DFT results

Formula; System; Functional; Remark; +2/+1 CTL referenced to the 4H-SiC VBM [eV]
C interstitial near the interface of SiO₂ on both c-plane faces of 4H-SiC (model no. 3); d = 1.5 Å on the 4H-SiC side of interface 1 with SiO₂, Si face (0001), bonding 2C+1Si (q = +2), 1C+3Si (q = -2); TASK; "one site in one model; one charge is only metastable; the defect moves or rebonds away from this site; its depth differs with its charge; the same calculation in HSE06 missed its lab check"; -0.47